1. Ba2ScBiO6 (R-3), Cl substituting for O, 1 in 18: r2SCAN ΔE_sub 1.93 eV
2. Sn2Ge2S3Se5 (P3m1), Bi substituting for Sn (next to 6 Se), 1 in 6: rMS-RPBEl (remark: doubtful: it includes the strain energy of another functional's geometry) ΔE_sub 1.14 eV
3. Ag3Cu2Al3 (R3m), Hg substituting for Al (next to 9 Al and 3 Cu), 1 in 12: SevenNet-0 (machine-learned potential) ΔE_sub 0.78 eV
4. GeSb4S7 (P21/m), P substituting for S (site 6 of 7), 1 in 28: optB88-vdW (remark: doubtful: it includes the strain energy of another functional's geometry) ΔE_sub 1.88 eV
5. Nb5Se4 (I4/m), Sn substituting for Nb (12-fold site), 1 in 15: MACE-MPA-0 (machine-learned potential) ΔE_sub 1.29 eV
6. Pd2CuAl4 (P4/mmm), In substituting for Al, 1 in 16: vdW-DF-C09 (remark: doubtful: it includes the strain energy of another functional's geometry) ΔE_sub 0.80 eV
7. Nb5Te4 (I4/m), Y substituting for Nb (7-fold site), 1 in 15: r2SCAN (remark: doubtful: the cells may differ in a second way, such as a distortion that only some of them made, so their differences needn't come from the stated change) ΔE_sub -2.02 eV
8. HfMoGe (P31m), W substituting for Hf, 1 in 9: PET-OMAD-S (machine-learned potential) ΔE_sub 1.58 eV
9. Nb2Mo2C3 (C2/m), Hf substituting for Nb, 1 in 8: AM05 (remark: doubtful: it includes the strain energy of another functional's geometry) ΔE_sub -1.02 eV
10. Ca2IrPt3Al4 (C222), Sn substituting for Al (site 1 of 3), 1 in 12: MACE-MPA-0 (machine-learned potential) ΔE_sub 0.85 eV
11. Mo (Im-3m), substitutional Ag impurity, 1 in 32: r2SCAN (remark: doubtful) ΔE_sub 1.88 eV
12. Mn2Ge (P63/mmc), Fe substituting for Ge, 1 in 12: r²SCAN+rVV10 ΔE_sub 1.01 eV
13. TiRuSi (Pnma), As substituting for Si, 1 in 8: mBEEF (remark: doubtful: it includes the strain energy of another functional's geometry) ΔE_sub -0.04 eV
14. Ti2Mo3Si3 (C2/c), Ag substituting for Ti, 1 in 8: r²SCAN+rVV10 (remark: doubtful: it includes the strain energy of another functional's geometry) ΔE_sub 2.84 eV
15. SnSb2Te4 (R-3m), Co substituting for Sn, 1 in 4: SevenNet-l3i5 (machine-learned potential) (remark: doubtful: it includes the strain energy of another functional's geometry) ΔE_sub 1.36 eV
16. ScInGaN3 (P3m1), Zr substituting for Sc (site 2 of 2), 1 in 6: PBEsol ΔE_sub 0.87 eV
17. Cr6GaGe (Pm-3), Pb substituting for Ga, 1 in 4: r2SCAN ΔE_sub 3.12 eV
18. ilmenite-type CaSnO3, Co substituting for Ca, 1 in 8: HSE06 (remark: doubtful: it includes the strain energy of another functional's geometry) ΔE_sub 3.79 eV
19. YbNi5 (P6/mmm), Pt substituting for Ni (8-fold site), 1 in 30: r2SCAN (remark: doubtful: it includes the strain energy of another functional's geometry) ΔE_sub -0.96 eV
20. Ni5Al3 (Cmmm), Mn substituting for Ni (next to 4 Al and 8 Ni), 1 in 20: r²SCAN+rVV10 ΔE_sub 0.21 eV
21. permingeatite (Cu3SbSe4), Sn substituting for Cu (site 2 of 2), 1 in 12: r2SCAN ΔE_sub 0.87 eV
22. Sr2AgCu3P4 (C222), Ni substituting for Cu (5-fold site), 1 in 9: HSE06 ΔE_sub -0.73 eV
23. HfTi4C2N3 (R3m), Sn substituting for Ti (site 3 of 4), 1 in 16: HSE06 ΔE_sub 6.66 eV
24. Ti2PtNiGe2 (P-4m2), Si substituting for Ge, 1 in 8: PET-OMat-S (machine-learned potential) ΔE_sub -0.23 eV
25. Mg3BN3 (P4/mmm), Ni substituting for B, 1 in 4: HSE06 (remark: doubtful: it includes the strain energy of another functional's geometry) ΔE_sub 3.15 eV
26. Sc4SSe5 (C2/m), Br substituting for Se (site 1 of 3), 1 in 15: LDA (remark: doubtful: it includes the strain energy of another functional's geometry) ΔE_sub -0.89 eV
27. Gd2Ti2O7 (Fd-3m), Hf substituting for Ti, 1 in 8: r2SCAN ΔE_sub -1.08 eV
28. Sr2In3 (C2/m), Hg substituting for In (site 1 of 3), 1 in 18: HSE06 (remark: doubtful: it includes the strain energy of another functional's geometry) ΔE_sub 0.14 eV
29. Ag2CdSiS4 (Pmn21), Hg substituting for Cd, 1 in 4: HSE06 ΔE_sub 1.09 eV
30. In3Ga3PAs5 (Pm), Ge substituting for In (next to 2 As and 2 P), 1 in 6: HSE06 (remark: doubtful) ΔE_sub 1.58 eV
31. beta-V2O5, Ir substituting for vanadium (4-fold site), 1 in 8: vdW-DF2 (remark: doubtful: it includes the strain energy of another functional's geometry) ΔE_sub 6.92 eV
32. Cd2ZnSe3 (Imm2), As substituting for Se (next to 2 Cd and 2 Zn), 1 in 15: r²SCAN+D4 ΔE_sub 2.24 eV